Calculated properties

Q: What does r2SCAN give for TiRh4Pt4 (space group Cm)?
A: The ε<sub>2</sub> at 3 eV excluding the intraband (Drude) term is 18 and the ε<sub>2</sub> at 5 eV excluding the intraband (Drude) term is 5.4.